compound	space group	method	V/N [Å³/atom]
La2YMg	Pmmm	MS0	32.8